Computed values

According to DFT-LDA, InAlPAs (space group Pmm2, #25) (uniaxial strain ∥ [001]: +1.5%) has a strain energy of 1.016 meV per atom and a uniaxial stress σ (positive in tension) of 0.961 GPa.
According to DFT (PBEsol), Rb2CdF2I2 (space group I4/mmm, #139) (-0.5% equibiaxial strain in (001)) has a strain energy of 0.286 meV per atom and a mean in-plane stress (negative in compression) of -0.331 GPa.
According to PET-OMat-S (machine-learned potential), Y2PdAg (space group P4/mmm) (+2% biaxial strain in the (110) plane) has a strain energy of 6.115 meV per atom and a mean in-plane stress (negative in compression) of 2.009 GPa.
According to optB88-vdW, lithia (space group Fm-3m, #225) (sheared by +4.5% between the [001] and [110] axes) has a strain energy of 2.991 meV per atom and a shear stress σ_s of 2.589 GPa.
At the r²SCAN+D3(BJ) level, InGa5Sb6 (space group P3m1) (-3% biaxial strain in the (10-10) plane) shows a strain energy of 19.70 meV per atom and a mean in-plane stress (negative in compression) of -3.691 GPa.
At the HSEsol level, the yttrium tantalum arsenide YTaAs (space group I4/mmm, #139) (+2.25% (001) biaxial strain, out-of-plane dimension fixed) shows a strain energy of 19.97 meV per atom and a mean in-plane stress (negative in compression) of 6.731 GPa.
According to r²SCAN+D3(BJ), ScBiSb2Se2Te4 (space group Pm, #6) (+1.5% equibiaxial strain in (010)) has a strain energy of 2.349 meV per atom and a mean in-plane stress (negative in compression) of 0.773 GPa.
According to SevenNet-0 (machine-learned potential), the titanium gallium silicide TiGaSi (space group Cmcm, #63) (-2.4% equibiaxial strain in (001)) has a strain energy of 6.702 meV per atom and a mean in-plane stress (negative in compression) of -2.980 GPa.
At the r2SCAN meta-GGA level, Sc2GaN3 (space group I4/mmm) (+2% biaxial strain in the (001) plane) shows a strain energy of 9.240 meV per atom and a mean in-plane stress (negative in compression) of 6.489 GPa.
According to rSCAN, GaBP2 (space group P-4m2, #115) (+1.2% equibiaxial strain in (110)) has a strain energy of 3.170 meV per atom and a mean in-plane stress (negative in compression) of 2.718 GPa.
According to CHGNet 0.3.0 (machine-learned potential), IrAg7 intermetallic (space group Fm-3m, #225) (-1.5% equibiaxial strain in (001)) has a strain energy of 2.055 meV per atom and a mean in-plane stress (negative in compression) of -1.268 GPa.
According to SevenNet-0 (machine-learned potential), the scandium tin telluride ScSnTe (space group P4/nmm, #129) (+1% equibiaxial strain in (001)) has a strain energy of 1.663 meV per atom and a mean in-plane stress (negative in compression) of 1.027 GPa.